DFT results

Within LAK on r2SCAN geometries, a Ga atom (bonded to 4 O; 3.02 Å from the defect) at an O vacancy (charge +2; the missing O was bonded to 2 Ga and 1 Zn; nearest metals Zn at 2.2 Å, Ga at 2.3 Å, Ga at 2.3 Å, Ga at 3.0 Å and Ga at 3.2 Å) in amorphous multicomponent oxide with In, Ga and Zn cations in a mole ratio of 1:2:1 (remark: such values missed their lab check; a learned potential made the glass) is found to have a C_Q (e²qQ/h) of ⁷¹Ga of 8.1 MHz.